A film, in (0001) orientation, of CO$_{2}$ (t ≈ 8 Å, outermost O atoms replaced with S) was studied in HSE06@PBE, where its calculated bandgap energy equals 3.85 eV.

A (100)-oriented surface of MnP-type NiSi (film thickness 12.7 Å) was studied in PW91, where its calculated bandgap energy equals 0.00 eV. As measured, bulk NiSi (Pnma) has a band gap of 0 eV (metallic, no gap).